Cd3Se2Te in P63mc was studied in DFT (r2SCAN), where its energy relative to the P3m1 order with 33% unlike pairs equals 0.007 meV/atom. Ga2AlN3 in P63mc was studied in HSEsol (remark: doubtful: it includes the strain energy of another functional's geometry), where its energy relative to the P3m1 order with 33% unlike pairs equals 0.091 meV/atom. NaBiTeSe in P3m1 (67% unlike-species pairs, P3m1 ordering) was studied in DFT (r2SCAN) (remark: doubtful: it includes the strain energy of another functional's geometry), where its energy relative to the P3m1 order with 33% unlike pairs equals -18.60 meV/atom. Within MACE-MPA-0 (machine-learned potential), MgZnO2 in P3m1 (50% unlike-species pairs, P3m1 ordering) is found to have an energy relative to the P3m1 order with 33% unlike pairs of -2.574 meV/atom. Within PBE+D4, GaAlN2 in P3m1 (50% unlike-species pairs, P3m1 ordering) (remark: doubtful: it includes the strain energy of another functional's geometry) is found to have an energy relative to the P3m1 order with 33% unlike pairs of 1.402 meV/atom. Within MACE-MPA-0 (machine-learned potential), Cd2SSe in P3m1 (50% unlike-species pairs, P3m1 ordering) is found to have an energy relative to the P3m1 order with 33% unlike pairs of -0.497 meV/atom. Within GFN1-xTB (tight binding), GaAlInP3 in P1 is found to have an energy relative to the P3m1 order with 33% unlike pairs of -1.205 meV/atom. MgHgZnTe3 in Pm was studied in DFT (PBEsol), where its energy relative to the P3m1 order with 33% unlike pairs equals 1.175 meV/atom.